First-principles data

CaMgYZn, (110) film, about 10 Å thick, with Sc for the outermost Ca by r2SCAN -> work function φ 3.3 eV
cubic Au1 Ca1 Pt1 Sr1 (F4̄3m), (110) facet, 7.6 Å film by TM -> work function φ 2.9 eV
Ba6NiCu (P-31c), (10-10) surface, 13.2 Å film by PBEsol -> work function φ 2.4 eV
tetragonal Hf1 Nb2 Si2 (P4/mbm), (100) facet, 3.4 Å film by r²SCAN+SOC -> work function φ 4.1 eV
tetragonal Ga1 Sc1 Y1 (P4/nmm), (100) facet, 12.7 Å film by r2SCAN -> work function φ 3.0 eV
tetragonal Al1 In1 Zr2 (I4̄m2), (100) facet, 4.1 Å film by BLYP -> work function φ 3.5 eV
orthorhombic Al2 Ir1 Sc1 (Cmcm), (001) facet, 10.5 Å film by PBEsol (remark: doubtful) -> work function φ 4.0 eV
tetragonal Hf8 Sn1 (I4/mmm), (110) facet, 13.4 Å film by r²SCAN+SOC -> work function φ 4.1 eV
hexagonal Al3 Ca3 Ge2 Pd1 (P6̄2m), (101̄0) facet, 6.0 Å film by WC -> work function φ 2.8 eV
orthorhombic Al1 Pt1 Sc1 (Pnma), (001) facet, 7.5 Å film by optPBE-vdW -> work function φ 3.8 eV
tetragonal Cu4 La5 Zn1 (P4/mmm), (101) facet, 7.1 Å film by vdW-DF -> work function φ 2.6 eV
Y2ScAu (Imm2), (100) surface, 10.7 Å film by r2SCAN -> work function φ 3.2 eV